formula, space group, case, theory, density of electronic states g(E) within roughly 0.4 eV on either side of the Fermi level [states/eV per atom]
Pt5S5Se3Te2, "P3m1, #156", "neutral sulfur antisite on the platinum site (S_Pt) (site 3 of 5), 45-atom supercell", rVV10, 0.313
ordered Mg1.5Zn0.5Au, "P4/mmm, #123", "neutral magnesium vacancy (V_Mg) (next to 4 Au, 6 Mg and 4 Zn), 24-atom supercell", HSE12s, 0.249
CuZn2Al, "I4/mmm, #139", "neutral copper vacancy (V_Cu), 36-atom supercell", HSE06, 0.272
Hf2WIrO8, "Cmm2, #35", "neutral hafnium vacancy (V_Hf) (site 2 of 2), 24-atom supercell", r²SCAN+rVV10, 0.420